Computed values

Within rev-vdW-DF2//r²SCAN+rVV10, a slab of Mo(110) with preadsorbed O (0.50 ML, 2×1 pattern, threefold hollow positions) and 14.3 Cl atoms subsequently adsorbed per nm² (1.12 nm² surface cell) (remark: a rebuilt layer, which a real surface needn't reach; r2SCAN+rVV10 missed its lab check on level shifts) is found to have a work function of 5.52 eV and a change in work function from the unmodified surface of 0.19 eV.